DFT results

CrAs$_{2}$O$_{7}$ (C2, monoclinic) | DFT (r2SCAN) | energy of formation: -1.47 eV/atom
intermetallic YTl (P4/mmm, tetragonal) | DFT (r2SCAN) | energy of formation: -0.47 eV/atom